First-principles data

Formula & Space group & Method & E$_f$ [eV atom⁻¹] & experiment \\
\hline
Cs3W5S10F3 & C2 & r²SCAN+rVV10 & -1.45 & - \\
NaV$_2$HTe$_2$ & P4/mmm, tetragonal & r²SCAN+rVV10 & -0.64 & - \\
CsRbKAs7 & P1, #1 & r2SCAN & -0.44 & - \\
WMo$_3$O$_8$ & P1, triclinic & r2SCAN & -2.08 & - \\
CaFeP$_2$ & Cccm, orthorhombic & r2SCAN & -0.74 & - \\
AgIn3SnP4 & R3m & r²SCAN+rVV10 & -0.16 & - \\
LaCo2Zn2 & I4/mmm & r2SCAN & -0.05 & - \\
AgSnF6 & P-1 & PBE & -1.93 & - \\
Ca$_2$Hf$_5$O$_{12}$ & P1, triclinic & PBE & -3.38 & - \\
La2PtI2 & R-3m & r²SCAN+rVV10 & -1.49 & - \\
Cu$_2$FeSiSe$_4$ & I$\bar{4}$2m, tetragonal & r2SCAN & -0.37 & - \\
Th$_7$Ni$_3$ & P6$_3$mc, hexagonal & PBE & -0.28 & - \\
MnRuBr$_6$ & P312, trigonal & r²SCAN+U+rVV10 & -0.69 & - \\
Fe$_3$B & Cmcm, orthorhombic & PBE & -0.22 & - \\
Hg$_2$CdSe$_3$ & Imm2, orthorhombic & r²SCAN+rVV10 & -0.39 & - \\
Sc$_2$ZrAs$_2$Se$_2$ & P2$_1$/m, monoclinic & r²SCAN+rVV10 & -1.59 & - \\
Pd2AgZn & P4/mmm & r2SCAN & -0.38 & - \\
SrI2 & Fm-3m & PBE & -1.67 & SrI2 (Pbca): formation enthalpy -1.96 eV/atom (298 K) \\
Na7Li & Pm-3 & r2SCAN & 0.04 & - \\
FeSi-type PdAl & - & r2SCAN & -0.93 & PdAl (phase not stated): formation enthalpy -180 kJ/mol \\
SrMg(SO4)2 & C2/m & PBE & -2.07 & - \\
RbLuTiO$_4$ & P4/nmm, tetragonal & HSE06 & -3.04 & - \\
Sr$_3$InO & Pm$\bar{3}$m, cubic & PBE & -1.29 & - \\
CaMgTe$_2$ & P3m1, trigonal & r²SCAN+rVV10 & -1.36 & - \\